Task: estimate the r2SCAN+rVV10 result for the point defect Va_S⁰ in monoclinic K3Sr16Sm5SbAsS22 (Cm) (S-rich).
Answer: formation enthalpy 5.19 eV

Task: estimate the HSE06 hybrid DFT result for Cs2TcO3F3 (Cmc21).
Answer: calculated Eg 4.51 eV

Task: estimate the r2SCAN meta-GGA result for Sr7GeN6 (Pbcn).
Answer: total magnetic moment per atom 0.00 μB/atom

Task: estimate the r2SCAN+U+rVV10 result for triclinic CrWO6 (P-1).
Answer: mean atomic volume 11.6 Å³ per atom